Calculated properties

With r2SCAN, we obtain for rhombohedral PtGaSi (No. 166) an E_form of -0.6 eV atom⁻¹.